First-principles data

With PET-OMat-S (machine-learned potential), we obtain for cubic MgYPt4 [No. 216] a volume of 18 Å³/atom.